DFT results

HSE06 gives the copper interstitial in monoclinic HfO$_2$ [P2$_1$/c, No. 14] (spin-polarized, total moment 0 μB at charge state +3 and 1 μB at charge state +2) a transition level above valence band (+3/+2) of 0.59 eV and a transition level below conduction band (+3/+2) of 5.13 eV.